Simulation summary

* Zn2ZrTiO6 [C2/m], -1% biaxial strain in the (001) plane: DFT-PBE m_e* 1.23 m₀
* cubic ZrHf3O8 [#215]: DFT-PBE (remark: doubtful) lowest Γ-point phonon frequency excluding acoustic modes (imaginary reported as negative) -131.4 cm^-1
* monoclinic Ni4WNb3Si4 [#6], -2.4% (001) biaxial strain: DFT-PBEsol distance from Nb to its farthest first-shell neighbor 3.490 Å, (001) out-of-plane strain 2.424 %
* tetragonal NbTaK2O6 [#99], +1.6% (001) biaxial strain: DFT-PBE (001) out-of-plane strain -1.605 %
* tetragonal NbRuSr2O6 [#123]: SevenNet-l3i5 (machine-learned potential) shear modulus (VRH average) 67.11 GPa, VRH Young's modulus 177.3 GPa, elastic modulus C11 300.6 GPa, elastic modulus C12 106.2 GPa, elastic modulus C13 100.8 GPa, elastic modulus C33 272.6 GPa
* Li4SnO4 [I4/m]: DFT-PBEsol m_e* 0.57 m₀
* RbScCoF6 [Imma]: DFT-r2SCAN net magnetization 0.00 Bohr magnetons per atom
* orthorhombic SnO [#64], input geometry: Cmca, form 1: r2SCAN+rVV10 unit-cell edge length a 4.522 Å, cell length b 5.149 Å, c-axis lattice parameter 12.11 Å, density 6.343 g cm⁻³, mean distance to the closest neighbouring atom 2.142 Å, shortest Sn–X distance (X any atom) 2.142 Å [experiment: SnO (tetragonal, P4/nmm): density = 6.446 g/cm³]